First-principles data

1. GaInZnO₄ (space group R3m, rhombohedral), Pt_Ga, ordered structure, charge state -1, off-center Pt, free-carrier scattering neglected, defect concentration 1 × 10²⁰ cm⁻³: PBEsol (partly with r²SCAN force constants) + T-matrix and Boltzmann transport (remark: the same calculation in r2SCAN missed its lab check on dopants that give free carriers; the defect's scattering is probably a little low; the real, disordered material conducts heat much less well) average inverse relaxation time for phonon-defect scattering at 0.5 THz 0.066 ns⁻¹, average inverse relaxation time for phonon-defect scattering at 1 THz 1.3 ns⁻¹, average inverse relaxation time for phonon-defect scattering at 1.5 THz 11 ns⁻¹, average inverse relaxation time for phonon-defect scattering at 2 THz 77 ns⁻¹, average inverse relaxation time for phonon-defect scattering at 3 THz 89 ns⁻¹, average inverse relaxation time for phonon-defect scattering at 4 THz 83 ns⁻¹